Calculated properties

PBE0-D4//rev-vdW-DF2 run on solid Pb(C6H12NS2)2 (C6H12NS2 has SMILES CCN(C(=S)[S-])C(C)C), molecular crystal, space group C2/c, Z = 2 in the primitive cell (remark: the same calculation in rev-vdW-DF2 missed its lab check on differences between like compounds) finished: Δ_subH at 298 K = 159.2 kJ mol⁻¹
r2SCAN-D4//rev-vdW-DF2 run on the sublimation Al2(C7H17N2O)2(Me)4(s) → Al2(C7H17N2O)2(Me)4(g) (C7H17N2O has SMILES CN(C)CC([O-])CN(C)C), molecular crystal, space group P-1, 1 formula unit per primitive cell, hypothetical packing copied from the In analogue, an ordered model of a disordered crystal (remark: the same calculation in rev-vdW-DF2 missed its lab check on differences between like compounds) finished: Δ_subH at 298 K = 112.9 kJ mol⁻¹